First-principles data

- O vacancy with added H and Cl near the interface of nitrided SiO2 on the polar faces of 4H-SiC, interface 1, 4H-SiC(0001) (Si face) against nitrided a-SiO2, site 0.9 Å into the SiO2: DFT (r2SCAN) (remark: one site in one model; shallow levels aren't counted) q (stable for all EF in the 4H-SiC gap) 0.00 e